Simulation summary

At the SevenNet-0 (machine-learned potential) level, the (10-10) surface of CoAgSb2 (space group P-3m1) (13.9 Å film) shows a surface energy σ of 0.55 J m-2.
At the r2SCAN level, the (001) surface of TaSTe (space group I-4m2) (5.2 Å film) (remark: doubtful: it includes the strain energy of another functional's geometry) shows a surface energy σ of 0.35 J m-2.
According to PET-MAD-S 1.6 (machine-learned potential), a (110) slab of galena (PbS) (space group Fm-3m) (4.2 Å film) has a surface energy σ of 0.22 J m-2.
At the EAM (force field) level, a (10-10) slab of CuAl3 (space group P-3m1) (4.8 Å film) shows a surface energy σ of 0.98 J m-2.